Computed values

DFT-PBEsol gives rhombohedral Ba2BiAsO6 in R-3 (at the lattice parameters of Ba2BiSbO6) a single-crystal elastic constant C33 of 158.9 GPa, a single-crystal elastic constant C44 of 50.26 GPa, a Voigt-Reuss-Hill Poisson ratio ν_VRH of 0.292, a polycrystalline longitudinal elastic wave velocity vl of 4.651 km s⁻¹, an isotropic aggregate VS of 2.520 km s⁻¹ and a Debye temperature from elastic constants of 335.4 K.

HSE06+D3 gives BaIn2O4 in R-3m (on the lattice of BaBi2O4) a single-crystal elastic constant C33 of 133.5 GPa, a single-crystal elastic constant C44 of 17.60 GPa and a Voigt-Reuss-Hill Poisson ratio ν_VRH of 0.200.

DFT (r2SCAN) gives tetragonal Ba2CoNaN in P4/mmm a single-crystal elastic constant C33 of 194.5 GPa, a single-crystal elastic constant C44 of 16.77 GPa, a Voigt-Reuss-Hill Poisson ratio ν_VRH of 0.273, a polycrystalline longitudinal elastic wave velocity vl of 3.922 km s⁻¹, an isotropic aggregate VS of 2.193 km s⁻¹ and a Debye temperature from elastic constants of 247.9 K.

DFT (r2SCAN) predicts that rhombohedral Zr5Zn2C3 in R-3m has a single-crystal elastic constant C33 of 194.3 GPa, a single-crystal elastic constant C44 of 40.71 GPa, a Voigt-Reuss-Hill Poisson ratio ν_VRH of 0.278, a polycrystalline longitudinal elastic wave velocity vl of 5.812 km s⁻¹, an isotropic aggregate VS of 3.222 km s⁻¹ and a Debye temperature from elastic constants of 421.2 K.

r2SCAN+D3(BJ) gives trigonal Ti5SSe9 in P3m1 (at the lattice parameters of Hf5SSe9) a single-crystal elastic constant C33 of 10.13 GPa, a single-crystal elastic constant C44 of 7.76 GPa and a Voigt-Reuss-Hill Poisson ratio ν_VRH of 0.094.

N12 gives tetragonal Zn4S3Se in P-4m2 a single-crystal elastic constant C33 of 102.4 GPa, a single-crystal elastic constant C44 of 47.15 GPa, a Voigt-Reuss-Hill Poisson ratio ν_VRH of 0.301, a polycrystalline longitudinal elastic wave velocity vl of 5.162 km s⁻¹, an isotropic aggregate VS of 2.752 km s⁻¹ and a Debye temperature from elastic constants of 337.3 K.

DFT-PBEsol predicts that TaPd8 in I4/mmm has a single-crystal elastic constant C33 of 273.6 GPa, a single-crystal elastic constant C44 of 110.1 GPa, a Voigt-Reuss-Hill Poisson ratio ν_VRH of 0.342, a polycrystalline longitudinal elastic wave velocity vl of 4.950 km s⁻¹, an isotropic aggregate VS of 2.427 km s⁻¹ and a Debye temperature from elastic constants of 331.2 K.

DFT (r2SCAN) predicts that rhombohedral Ca4MgIn3 in R-3m has a single-crystal elastic constant C33 of 87.82 GPa, a single-crystal elastic constant C44 of 19.56 GPa, a Voigt-Reuss-Hill Poisson ratio ν_VRH of 0.234, a polycrystalline longitudinal elastic wave velocity vl of 4.142 km s⁻¹, an isotropic aggregate VS of 2.441 km s⁻¹ and a Debye temperature from elastic constants of 263.0 K.

optPBE-vdW predicts that tetragonal ZnAl2GeN4 in I-42m has a single-crystal elastic constant C33 of 258.1 GPa, a single-crystal elastic constant C44 of 154.2 GPa, a Voigt-Reuss-Hill Poisson ratio ν_VRH of 0.248, a polycrystalline longitudinal elastic wave velocity vl of 8.380 km s⁻¹, an isotropic aggregate VS of 4.850 km s⁻¹ and a Debye temperature from elastic constants of 715.8 K.

hybrid DFT (HSE06) gives hexagonal ScV2B6 in P6/mmm a single-crystal elastic constant C33 of 472.1 GPa, a single-crystal elastic constant C44 of 259.4 GPa, a Voigt-Reuss-Hill Poisson ratio ν_VRH of 0.130, a polycrystalline longitudinal elastic wave velocity vl of 11.46 km s⁻¹, an isotropic aggregate VS of 7.471 km s⁻¹ and a Debye temperature from elastic constants of 1206 K.

hybrid DFT (HSE06) gives tetragonal TaAu6Sb in P4/mmm (at the lattice parameters of TaPd6Sb) a single-crystal elastic constant C33 of 327.7 GPa, a single-crystal elastic constant C44 of 34.94 GPa, a Voigt-Reuss-Hill Poisson ratio ν_VRH of 0.461, a polycrystalline longitudinal elastic wave velocity vl of 4.245 km s⁻¹, an isotropic aggregate VS of 1.142 km s⁻¹ and a Debye temperature from elastic constants of 155.0 K.

DFT-PBEsol gives HfSc2Zn3 in P4/mmm a single-crystal elastic constant C33 of 124.6 GPa, a single-crystal elastic constant C44 of 78.78 GPa, a Voigt-Reuss-Hill Poisson ratio ν_VRH of 0.293, a polycrystalline longitudinal elastic wave velocity vl of 4.654 km s⁻¹, an isotropic aggregate VS of 2.517 km s⁻¹ and a Debye temperature from elastic constants of 320.8 K.